Computed values

wurtzite AlSb in P63mc, +1% biaxial strain in the (11-20) plane | AM05 | hole conductivity effective mass (directional harmonic mean): 0.199 mₑ | total energy per atom referenced to zero strain: 2.025 meV/atom | average in-plane normal stress (+ tensile, − compressive): 1.074 GPa [observed: unstrained AlSb (F-43m): hole mass = 0.39 m_e]